Calculated properties

* SrLaIr [P3m1], Y substituting for La, 1 in 9: r2SCAN mean density of states in a window of roughly ±0.4 eV centred on EF 0.506 states/eV per atom
* Be2SeTe [I-42d, No. 122]: HSE06 median optical transition energy 6.561 eV
* Sc5NiAg4, (110) film, about 9 Å thick (on the ordered crystal's own axes): rev-vdW-DF2 mean density of states in a window of roughly ±0.2 eV centred on EF 0.986 states/eV per atom
* Au4Ba3Cu2(010) [C2/m, No. 12], 9.2 Å film: HSE06 (remark: doubtful: it includes the strain energy of another functional's geometry) specific surface energy 0.63 J/m2
* aluminum niobate (AlNbO4) [P2/c, No. 13], (001) surface, 12.2 Å film: HSE06 specific surface energy 1.44 J/m2
* SrIn2SnO6 [R-3]: PBEsol ΔHf -1.94 eV/atom
* AuGaTe3 [P-1, No. 2]: r2SCAN (remark: doubtful: it includes the strain energy of another functional's geometry) ΔHf -0.16 eV/atom
* Ta4NbV3C8 [Pmm2], neutral C vacancy (site 3 of 6), 32-atom cell, from the pure elements: r2SCAN energy of formation 0.32 eV
* Ca2Ge3NiPt4 [P-4m2, No. 115], H_i×, 30-atom cell, from the pure elements: HSE06 (remark: doubtful: it includes the strain energy of another functional's geometry) energy of formation -0.05 eV
* AuGeLa2(110) [Fm-3m, No. 225], 10.5 Å film: WC workfunction 2.41 eV
* CrFe5Ni6 [C2/m]: HISS (remark: doubtful: the cells may be in different spin or electronic states, so their differences needn't come from the stated change) mean density of states in a window of roughly ±0.4 eV centred on EF 0.305 states/eV per atom, spin polarization near the Fermi level -34.78 %, largest on-site spin moment 3.378 μ_B
* Ga2IrSc(110) [Cmcm, No. 63], 11.5 Å film: r²SCAN+rVV10 calculated electronic band gap 0.00 eV